Calculated properties

r²SCAN gives near-interface Ga_Si in an a-SiO2/a-InGaZnO4 stack (a-SiO2 side, 5.7 Å from interface 2, site with 4 O nearest neighbors) (remark: one site in one model; a metastable level in HSE06; the same calculation in HSE06 missed its lab check) a (0/-1) charge transition level above the a-InGaZnO4 VBM of 0.22 eV.